At the RPBE on rescaled r2SCAN geometries level, Ag (space group Fm-3m) (remark: not checked against measurements) shows a bulk Sharvin conductance per unit area in the [100] direction at 300 K of 0.822 ×10¹⁵ S/m².
According to PBEsol on rescaled r2SCAN geometries, NiSi<sub>2</sub> (space group Fm-3m, cubic) (remark: not checked against measurements) has a bulk Sharvin conductance per unit area in the [110] direction at 300 K of 0.584 ×10¹⁵ S/m².